DFT results

At the r2SCAN ΔSCF on r2SCAN+rVV10 geometries level, a surface Ti atom (bonded to 5 O, and to N of the adsorbate; 0.6 Å below the adsorbate-free surface's top heavy atom; one of 3 alike) beside the adsorbed product of the step Ta(NMe2)5 → Ta(NMe2)4* + NMe2* on bare anatase TiO2(101) (coverage 0.86 per nm²) (remark: its lab check passed, but had no case like this; the product may have lower forms; less sure, as electrons probably drifted into a level that the hole pulls down; less sure for a transition metal in a compound) shows a core-level Ti 2p3/2 binding-energy shift (relative to the substrate's own line) of -0.35 eV and a final-state (screening) part of the Ti 2p3/2 shift (relative to the substrate's own line) of -0.22 eV. At the r2SCAN ΔSCF on r2SCAN+rVV10 geometries level, a Ti atom (in C6H18N3Ti; bonded to 3 N and H, and to 2 Si of the surface) of reacted TiCp(NMe2)3 (split into C6H18N3Ti (on Si and Ti) and C5H5 (on Ti)) on clean C54-TiSi2(001) (surface concentration Γ = 0.64 nm⁻²) (remark: its lab check passed, but had no case like this; the thin slab distorts; the surface is metastable, as it has a lower form; other products may be lower; less sure for a transition metal in a compound) shows a core-level Ti 2p3/2 binding-energy shift (relative to the substrate's own line) of 1.15 eV, an initial-state part of the Ti 2p3/2 shift (relative to the substrate's own line) of 1.57 eV and a final-state (screening) part of the Ti 2p3/2 shift (relative to the substrate's own line) of -0.42 eV. At the r2SCAN ΔSCF on r2SCAN+rVV10 geometries level, a surface Ti atom (bonded to 5 N, and to Cl of the adsorbate; 0.1 Å below the adsorbate-free surface's top heavy atom; one of 2 alike) beside reacted SiMe2Cl2 (split into C2H6ClSi (on Ti) and Cl (on Ti)) on pristine TiN (100) facet (surface concentration Γ = 0.86 nm⁻²) (remark: its lab check passed, but had no case like this; other products may be lower) shows a core-level Ti 2p3/2 binding-energy shift (relative to the substrate's own line) of 0.24 eV, an initial-state part of the Ti 2p3/2 shift (relative to the substrate's own line) of 0.35 eV and a final-state (screening) part of the Ti 2p3/2 shift (relative to the substrate's own line) of -0.11 eV.